formula	space group	case	functional	result	experimental value
CsCl-type RuSi	Pm-3m	-0.75% uniaxial strain along [110]	GGA-PBE	wavenumber of the lowest-lying optical phonon at the Brillouin zone centre (negative if imaginary) 206.4 1/cm	-
zinc-blende SiGe	F-43m	-	PET-OMAD-S (machine-learned potential)	bulk modulus B 77 GPa	-
tetragonal NaCdSi (sodium cadmium silicide)	P4/nmm	-	r²SCAN	bulk modulus B 36 GPa	-
rock-salt SrO	Fm-3m	at 12 GPa	GGA-PBEsol	lattice parameter a 4.963 Å; calculated density 5.629 g/cm³; mean nearest-neighbour (NN) spacing 2.482 Å; min. O–1NN distance 2.482 Å; maximum first-shell bond length around oxygen 2.482 Å; volumetric change -9.649 %	SrO (cubic, Fm-3m) at ambient pressure: density 4.99 g/cm³ (single crystal, 300 K); SrO (rocksalt, Fm-3m) at ambient pressure: a = 5.16 Å (298 K)